First-principles data

Within DFT (LDA), trigonal Co9NbTa2 [P-3m1] is found to have an electronic density of states near the Fermi level (within about 0.4 eV) of 1.130 states/eV per atom. monoclinic Se4V [C2/c] was studied in DFT (LDA), where its electronic density of states near the Fermi level (within about 0.4 eV) equals 0.324 states/eV per atom. Within DFT (LDA), rhombohedral Hf4N8Nb3Zr [R3m] (P = 10 GPa) is found to have an electronic density of states near the Fermi level (within about 0.4 eV) of 0.307 states/eV per atom. hexagonal cadmium sulfide (CdS) [P-6m2] was studied in LDA (VWN) (remark: doubtful), where its electronic density of states near the Fermi level (within about 0.4 eV) equals 0.235 states/eV per atom. Within DFT (LDA), NbSTe [P-3m1] (P3m1 order with 25% unlike pairs) is found to have an electronic density of states near the Fermi level (within about 0.4 eV) of 0.686 states/eV per atom. Within DFT-PBE, HfVZr2S8 [C2/m] is found to have an electronic density of states near the Fermi level (within about 0.4 eV) of 0.307 states/eV per atom, a DOS spin polarization near E_F of 77.94 % and a largest local magnetic moment (spin contribution) of 1.006 μB. monoclinic ordered W0.5Mo0.5Te2 [P21/m] (+1.2% equibiaxial strain in (001)) was studied in rVV10, where its electronic density of states near the Fermi level (within about 0.4 eV) equals 0.351 states/eV per atom and its average of the two in-plane principal stresses (tension taken as positive) equals 1.431 GPa. VMoN2 [P-3m1] (P-3m1 order with 12% unlike pairs) was studied in DFT-PBEsol, where its electronic density of states near the Fermi level (within about 0.4 eV) equals 0.387 states/eV per atom and its energy difference ΔE with respect to the P3m1 arrangement having 12% dissimilar-atom pairs equals 1.694 meV atom⁻¹.